Calculated properties

At the DFT-r2SCAN level, a Ga atom (bonded to 4 O; 2.76 Å from the defect) at an O vacancy holding one H (charge -1; as H on metal; the missing O was bonded to 1 Ga and 3 Zn; nearest metals Ga at 1.8 Å, Zn at 2.6 Å, Zn at 2.6 Å, Zn at 2.7 Å and Ga at 2.8 Å) in amorphous gallium-zinc oxide (1:1 Ga:Zn) (remark: such values missed their lab check; a learned potential made the glass; metals trap two of the electrons; includes a lasting rearrangement of the glass) shows a C_Q (e²qQ/h) of ⁷¹Ga of 19.2 MHz and an EFG asymmetry parameter η of 0.81.

At the LAK on r2SCAN geometries level, a Ga atom (bonded to 5 O at 1.88 to 2.10 Å) in a-InGaZnO (In:Ga:Zn = 2:3:1) (defect-free quenched configuration #4) (remark: such values missed their lab check; a learned potential made the glass) shows a C_Q (e²qQ/h) of ⁷¹Ga of 19.7 MHz.

At the LAK on r2SCAN geometries level, a Ga atom (bonded to 4 O; 2.34 Å from the defect) at interstitial H (charge +1; as a hydroxyl; nearest metals Ga at 2.3 Å, In at 2.5 Å, Zn at 2.5 Å, In at 2.8 Å and In at 3.4 Å) in InGaZnO4 (amorphous) (remark: such values missed their lab check; a learned potential made the glass; includes a lasting rearrangement of the glass) shows a C_Q (e²qQ/h) of ⁷¹Ga of 14.1 MHz.

According to r2SCAN with semicore states, a Ga atom (bonded to 5 O at 1.88 to 1.97 Å) in amorphous In-Ga oxide (In:Ga = 1:5) (defect-free, quenched sample 7) (remark: such values missed their lab check; a learned potential made the glass) has a C_Q (e²qQ/h) of ⁷¹Ga of 21.5 MHz.